LAK on r²SCAN geometries gives an O atom (bonded to 1 In, 2 Ga and 1 Zn; 3.50 Å from the defect) at interstitial H (charge +1; as a hydroxyl; nearest metals In at 2.5 Å, In at 2.7 Å, Ga at 2.7 Å, Ga at 2.9 Å and In at 3.1 Å) in InGaZnO4 (amorphous) (remark: such values missed their lab check; a learned potential made the glass) a C_Q (e²qQ/h) of ¹⁷O of 2.23 MHz. LAK on r²SCAN geometries gives an O atom (bonded to 2 In, 1 Ga and 1 Zn at 1.93 to 2.17 Å) in amorphous indium gallium zinc oxide with an atomic ratio of In:Ga:Zn = 4:2:3 (defect-free, quenched sample 6) (remark: such values missed their lab check; a learned potential made the glass; the sign means little, as η is near 1) a C_Q (e²qQ/h) of ¹⁷O of 2.29 MHz. HSE06 on r²SCAN geometries predicts that an O atom (bonded to 1 In and 2 Ga at 1.88 to 2.17 Å) in amorphous indium gallium zinc oxide with an atomic ratio of In:Ga:Zn = 3:2:1 (defect-free, quenched sample 1) (remark: such values missed their lab check; a learned potential made the glass) has a C_Q (e²qQ/h) of ¹⁷O of 3.94 MHz. r²SCAN gives an O atom (bonded to 3 Ga; 2.37 Å from the defect) at an O vacancy (charge +2; the missing O was bonded to 3 Ga; nearest metals Ga at 2.0 Å, Ga at 2.1 Å, Ga at 2.7 Å, Ga at 3.0 Å and Ga at 3.0 Å) in Ga2O3 (amorphous) (remark: such values missed their lab check; a learned potential made the glass) a C_Q (e²qQ/h) of ¹⁷O of 5.59 MHz and an electric field gradient asymmetry parameter of 0.32. HSE06 on r²SCAN geometries gives an O atom (bonded to 1 In, 1 Ga and 1 Zn; 3.31 Å from the defect) at an O vacancy holding one H (charge +1; as H on metal; the missing O was bonded to 1 Ga and 2 Zn; nearest metals Zn at 1.7 Å, Zn at 1.8 Å, Ga at 2.6 Å, Zn at 3.1 Å and Ga at 3.2 Å) in amorphous indium gallium zinc oxide with an atomic ratio of In:Ga:Zn = 1:1:2 (remark: such values missed their lab check; a learned potential made the glass) a C_Q (e²qQ/h) of ¹⁷O of 6.22 MHz. r²SCAN predicts that an O atom (bonded to 2 In and 1 Zn; 3.39 Å from the defect) at an O vacancy (charge +2; the missing O was bonded to 3 In; nearest metals In at 2.5 Å, In at 2.5 Å, In at 2.5 Å, In at 3.3 Å and Zn at 3.4 Å) in amorphous indium gallium zinc oxide with an atomic ratio of In:Ga:Zn = 2:1:2 (remark: such values missed their lab check; a learned potential made the glass; includes a lasting rearrangement of the glass) has a C_Q (e²qQ/h) of ¹⁷O of -3.17 MHz and an electric field gradient asymmetry parameter of 0.62. LAK on r²SCAN geometries predicts that an O atom (bonded to 2 In and 2 Zn; 3.17 Å from the defect) at interstitial H (charge -1; as H on metal; nearest metals Zn at 1.7 Å, Zn at 1.7 Å, Ga at 2.8 Å, Zn at 3.0 Å and In at 3.1 Å) in amorphous indium gallium zinc oxide with an atomic ratio of In:Ga:Zn = 5:1:6 (remark: such values missed their lab check; a learned potential made the glass; usually not the lowest form at this charge; the sign means little, as η is near 1) has a C_Q (e²qQ/h) of ¹⁷O of 2.29 MHz. HSE06 on r²SCAN geometries gives an O atom (bonded to 2 Ga and 2 Zn; 2.89 Å from the defect) at an O vacancy holding one H (charge -1; as H on metal; the missing O was bonded to 2 Ga and 2 Zn; nearest metals Zn at 1.9 Å, Ga at 2.1 Å, Ga at 2.1 Å, Zn at 2.2 Å and Zn at 3.2 Å) in amorphous Ga-Zn oxide (Ga:Zn = 1:1) (remark: such values missed their lab check; a learned potential made the glass; metals trap two of the electrons, and in HSE06 such forms are almost never as stable as charge +1; the sign means little, as η is near 1) a C_Q (e²qQ/h) of ¹⁷O of -3.34 MHz. LAK on r²SCAN geometries gives an O atom (bonded to 1 In, 1 Ga and 1 Zn at 1.92 to 2.05 Å) in amorphous indium gallium zinc oxide with an atomic ratio of In:Ga:Zn = 1:2:1 (defect-free, quenched sample 3) (remark: such values missed their lab check; a learned potential made the glass) a C_Q (e²qQ/h) of ¹⁷O of 3.75 MHz. LAK on r²SCAN geometries gives an O atom (bonded to 1 In and 3 Ga at 1.87 to 2.53 Å) in a-InGaO (In:Ga = 1:2) (defect-free, quenched sample 1) (remark: such values missed their lab check; a learned potential made the glass) a C_Q (e²qQ/h) of ¹⁷O of 3.82 MHz. LAK on r²SCAN geometries gives an O atom (bonded to 3 In and 1 Zn at 1.95 to 2.56 Å) in a-InZnO (In:Zn = 5:1) (defect-free, quenched sample 1) (remark: such values missed their lab check; a learned potential made the glass) a C_Q (e²qQ/h) of ¹⁷O of 2.31 MHz. r²SCAN with semicore states gives an O atom (bonded to 2 Ga and 1 Zn at 1.84 to 2.02 Å) in amorphous indium gallium zinc oxide with an atomic ratio of In:Ga:Zn = 2:1:1 (defect-free, quenched sample 4) (remark: such values missed their lab check; a learned potential made the glass) a C_Q (e²qQ/h) of ¹⁷O of 5.29 MHz. r²SCAN gives an O atom (bonded to 2 In and 1 Zn; 2.86 Å from the defect) at interstitial H (charge +1; as a hydroxyl; nearest metals Ga at 2.4 Å, Zn at 2.5 Å, Ga at 2.9 Å, In at 3.0 Å and In at 3.0 Å) in amorphous indium gallium zinc oxide with an atomic ratio of In:Ga:Zn = 1:3:2 (remark: such values missed their lab check; a learned potential made the glass) a C_Q (e²qQ/h) of ¹⁷O of 6.29 MHz and an electric field gradient asymmetry parameter of 0.20. r²SCAN with semicore states predicts that an O atom (bonded to 2 In and 1 Ga at 1.95 to 2.25 Å) in a-InGaO (In:Ga = 2:1) (defect-free, quenched sample 2) (remark: such values missed their lab check; a learned potential made the glass) has a C_Q (e²qQ/h) of ¹⁷O of -5.64 MHz. HSE06 on r²SCAN geometries predicts that an O atom (bonded to 3 In and 1 Zn; 2.43 Å from the defect) at an O vacancy holding one H (charge +1; as H on metal; the missing O was bonded to 3 In and 1 Zn; nearest metals In at 2.0 Å, In at 2.3 Å, In at 2.5 Å, Zn at 2.6 Å and Zn at 2.6 Å) in a-InZnO (In:Zn = 1:1) (remark: such values missed their lab check; a learned potential made the glass) has a C_Q (e²qQ/h) of ¹⁷O of -2.83 MHz. r²SCAN gives an O atom (bonded to 1 Ga and 2 Zn; to 2 Ga and 2 Zn without the defect; 3.11 Å from the defect) at interstitial H (charge -1; as a hydroxyl; nearest metals Ga at 2.4 Å, Zn at 2.5 Å, Zn at 2.6 Å, Zn at 2.7 Å and Ga at 2.9 Å) in amorphous indium gallium zinc oxide with an atomic ratio of In:Ga:Zn = 1:3:6 (remark: such values missed their lab check; a learned potential made the glass; metals trap two of the electrons, and in HSE06 such forms are almost never as stable as charge +1; includes a lasting rearrangement of the glass) a C_Q (e²qQ/h) of ¹⁷O of 5.55 MHz and an electric field gradient asymmetry parameter of 0.48.